Simulation summary

Q: What does HSE06 ΔSCF on r2SCAN geometries give for a Ga atom (neighbours O at 1.81, 1.89, 1.89 and 1.89 Å; nearest metal Ga at 2.96 Å) in non-crystalline Ga2O3 (defect-free, quenched sample 6) (remark: not checked against measurements; a learned potential made the glass)?
A: The ΔBE(Ga 2p) relative to the Ga mean in the defect-free film is -0.07 eV.